DFT results

* Lu3CuO6 (P-1), (012) surface, ending in O over O and LuO: r2SCAN E_surf 1.27 J m⁻²
* ScSn₃(010) slab (Cmcm, orthorhombic), top layer 2 Sn, then Sc: r2SCAN E_surf 0.61 J m⁻²
* Ta₄MoC₄(101) slab (I4/m, tetragonal), top layer Ta, then C and Ta: r2SCAN E_surf 3.14 J m⁻²
* Ba2CoGe2O7 (P-421m), (100) surface, ending in half a plane of CoO over O: r2SCAN+U E_surf 1.09 J m⁻²
* KNdGeS₄(001) slab (P2₁, monoclinic), top layer K, then S: r2SCAN+rVV10 E_surf 0.25 J m⁻²
* LaNi₂Si(101̄1) slab (R3̄m, rhombohedral), top layer half a layer of Si, then Ni: r2SCAN E_surf 1.65 J m⁻²
* La₃Pt₄Ga₂(001) slab (C2/m, monoclinic), top layer Pt, then Ga: r2SCAN E_surf 0.89 J m⁻²
* LaAsTe(001) slab (Pnma, orthorhombic), top layer LaTe, then As: r2SCAN+rVV10 E_surf 1.01 J m⁻²
* GaVO4 (Cmcm), (112) surface, ending in 2 O over O: r2SCAN E_surf 0.59 J m⁻²
* Hf₂Al(101) slab (I4/mcm, tetragonal), top layer Hf, then Al: r2SCAN E_surf 1.97 J m⁻²
* NiGaGe (F-43m), (110) surface, ending in NiGaGe over NiGaGe: r2SCAN E_surf 1.23 J m⁻²
* IO₂F(001) slab (P2₁2₁2₁, orthorhombic), top layer O, then F: r2SCAN+rVV10 E_surf 0.48 J m⁻²
* CaZrO₃(0001) slab (R3̄, rhombohedral), top layer Ca, then 3 O: r2SCAN E_surf 0.99 J m⁻²
* MnIn₂Zr₂S₆(001) slab (C2/m, monoclinic), top layer half a layer of In, then 3 S: r2SCAN E_surf 0.07 J m⁻²
* chalcopyrite Ga2AsP (I-42d), (110) surface, ending in Ga2AsP over Ga2AsP: r2SCAN E_surf 0.81 J m⁻²
* Ba3Sn2O7 (I4/mmm), (112) surface, ending in Ba (out of BaO) over O (out of BaO) and 2 O: r2SCAN E_surf 1.38 J m⁻²
* Ca5Ni15B4 (P63/mmc), (0001) surface, ending in half a plane of Ni over Ca, 3 Ni, 2 B, Ca, 3 Ni, CaNi2, 3 Ni, Ca, 2 B, 3 Ni, Ca, Ni, Ca, 3 Ni and 2 B: r2SCAN E_surf 1.28 J m⁻²
* Er₃CuSiS₇(112̄0) slab (P6₃, hexagonal), top layer Er (out of ErS), then Er, S (out of ErS) and 2 S: r2SCAN E_surf 0.96 J m⁻²
* LaZn₂Al₂(101) slab (I4/mmm, tetragonal), top layer half a layer of La, then Al: r2SCAN E_surf 1.42 J m⁻²
* TiNiSi-type MnCoSi(100) slab, top layer Mn, then Co: r2SCAN E_surf 2.16 J m⁻²
* SrZrAs₂(101̄4) slab (R3̄m, rhombohedral), top layer As, then SrZr: r2SCAN+rVV10 E_surf 0.72 J m⁻²
* MoSi₂O₆(111̄) slab (C2/c, monoclinic), top layer O, then Si: r2SCAN+U E_surf 0.95 J m⁻²
* MnRu₆Si₅(010) slab (Cmmm, orthorhombic), top layer Ru₂Si₂, then MnRu₂Si: r2SCAN E_surf 1.83 J m⁻²
* MnSnSb2O8 (Cmmm), (001) surface, ending in half a plane of MnO2 over SbO2: r2SCAN E_surf 1.64 J m⁻²
* Sc3Ag4 (I4/mmm), (101) surface, ending in half a plane of Sc over Ag and Sc: r2SCAN E_surf 1.47 J m⁻²
* Ba3InO (Pm-3m), (100) surface, ending in half a plane of Ba2O over BaIn: r2SCAN+rVV10 E_surf 0.67 J m⁻²
* Ru2VGa (Fm-3m), (100) surface, ending in half a plane of Ru over VGa: r2SCAN E_surf 3.09 J m⁻²
* DyNi₂B₂(310) slab (C2/c, monoclinic), top layer NiB₂, then Dy: r2SCAN E_surf 2.18 J m⁻²
* Y₃AlO₆(110) slab (Cmc2₁, orthorhombic), top layer O, then Y, O and Al: r2SCAN E_surf 1.13 J m⁻²
* Ca2GeS4 (Pnma), (110) surface, ending in S over S: r2SCAN+rVV10 E_surf 0.90 J m⁻²
* CaRh₂Ge₂(001) slab (I4/mmm, tetragonal), top layer half a layer of Ca, then Ge: r2SCAN E_surf 1.06 J m⁻²
* SrNi2P2 (I4/mmm), (001) surface, ending in half a plane of Sr over P: r2SCAN E_surf 0.92 J m⁻²